Calculated properties

Q: What does hybrid DFT (HSE06) give for hexagonal BaPtSn [P-6m2, hexagonal]?
A: The calculated energy gap is 0.00 eV.

Task: estimate the MACE-MPA-0 (machine-learned potential) result for tetragonal Al2Pt4ScTi [P4/mmm, tetragonal] (in the ScTiNi4Al2 lattice) (remark: without LO-TO splitting).
Answer: maximum zone-center phonon frequency (no LO-TO splitting) 418 cm⁻¹